Simulation summary

formula  space group  functional  remark  result
Li2Ir  P6/mmm  r2SCAN+rVV10  with spin-orbit coupling  energy above competing phases 64 meV/atom
Pt5Hf4GeS20  No. 12  r2SCAN+rVV10  -  energy above competing phases 33 meV/atom
SiC  Pbca  r2SCAN  -  energy above competing phases 91 meV/atom
FeGaRh2O6  No. 146  r2SCAN+U  -  energy above competing phases 21 meV/atom
KCrF3  No. 62  r2SCAN  -  energy above competing phases 67 meV/atom
TiTa10Nb3C7  P3  r2SCAN  -  energy above competing phases 6 meV/atom
Zr10Co9CuSn2Bi8  No. 81  r2SCAN  -  energy above competing phases -3 meV/atom
ScW3Re  No. 160  r2SCAN  with spin-orbit coupling  energy above competing phases 122 meV/atom
La8LuSc5Al2O24  P-1  r2SCAN  -  energy above competing phases 27 meV/atom
PbMg4GeV2O12  No. 24  r2SCAN  -  energy above competing phases 40 meV/atom
YTe3Se  P4/nmm  vdW-DF3-opt2  with spin-orbit coupling  energy above competing phases 71 meV/atom
Ti3MoC4  No. 166  r2SCAN  -  energy above competing phases 0 meV/atom; states at Fermi level 0.07 per eV per atom
(PH4)Cl·3HF  No. 1  r2SCAN+rVV10  -  energy above competing phases 16 meV/atom
ScMnCo4Al2  No. 123  r2SCAN  -  energy above competing phases 29 meV/atom; states at Fermi level 0.16 per eV per atom
LiGaAs  P-3m1  r2SCAN  -  energy above competing phases 43 meV/atom
NaYSnTe3  No. 44  r2SCAN+rVV10  -  energy above competing phases 35 meV/atom